IrRh2V (P4/mmm) / r2SCAN / density ρ: 13.75 g/cc / energy above the lowest-energy combination of other phases: 11 meV per atom / cohesive energy per atom: 6.13 eV per atom / density of states at the Fermi energy: 0.47 per eV per atom
Ni5Zn (P-62m) / r2SCAN / ΔH_f: -0.03 eV per atom
Co4Fe9 (I4/m) / r2SCAN / maximum local magnetic moment: 3.03 Bohr magnetons / net magnetization: 2.50 T / modulus of the electron spin polarization P(E_F): 26 % / lowest energy among non-FM spin configurations, referenced to FM: 145 meV per magnetic atom
HgNi3SbO8 (R-3m), start: HSE06 / DFT (HSE06) / energy gap E_g of the HSE06 starting point for one-shot GW: 1.45 eV
Mn-I boracite (F-43c) / r2SCAN+U / maximum local magnetic moment: 4.21 Bohr magnetons / net magnetization: 0.00 T / lowest energy among non-FM spin configurations, referenced to FM: -16 meV per magnetic atom
Al2MnPd (I4/mmm) / r2SCAN / maximum local magnetic moment: 3.31 Bohr magnetons / net magnetization: 0.00 T / modulus of the electron spin polarization P(E_F): 0.00 % / lowest energy among non-FM spin configurations, referenced to FM: -132 meV per magnetic atom
AgBi3Sn2 (Imm2) / r2SCAN+rVV10 / calculated band gap: 0.00 eV
Nb15Al3Sn2 (R32) / r2SCAN / bulk modulus K: 165 GPa
CoV (Pm-3m) / r2SCAN+rVV10 / average volume per atom: 11.9 Å^3/atom
O2SnTi (P2_1), spin-restricted / r2SCAN+U+rVV10 / average volume per atom: 15.5 Å^3/atom
Ti3GaC (Cmcm) / r2SCAN / ΔH_f: -0.76 eV per atom
Ca2GaSnN3 (P21/m) / r2SCAN / density ρ: 4.78 g/cc / energy above the lowest-energy combination of other phases: 48 meV per atom / cohesive energy per atom: 4.25 eV per atom
brownmillerite-type Fe2O5Sr2 (Ima2) / r2SCAN+U / density ρ: 4.98 g/cc / energy above the lowest-energy combination of other phases: -17 meV per atom
AsC3Sc5 (Cmcm) / r2SCAN / ΔH_f: -0.86 eV per atom
IrO6Sc2Sr (P2_1/c) / r2SCAN / maximum local magnetic moment: 0.51 Bohr magnetons / net magnetization: 0.00 T / lowest energy among non-FM spin configurations, referenced to FM: -2 meV per magnetic atom
BIn2 (C2) / PBEsol / average volume per atom: 19.4 Å^3/atom